According to r2SCAN molecular dynamics, the recoil ejection of O from the surface of initially bare cubic TaN(100), then modified (N replaced by O: 1.3 per nm²) (kick along the outward normal to the O atom, which has 1 O-Ta bond to the surface and is outermost, 0.77 nm² cell at 0 K, one trajectory after a recoil of 9.049 eV) has a mag. moment on the O (atomic spheres, 5.51 fs) of 0.00 μB, a mag. moment on the O (atomic spheres, 12.94 fs) of 0.91 μB, a mag. moment on the O (atomic spheres, 23.48 fs) of 1.15 μB, a mag. moment on the O (atomic spheres, 35.14 fs) of 1.26 μB and a mag. moment on the O (atomic spheres, 51.83 fs) of 1.30 μB.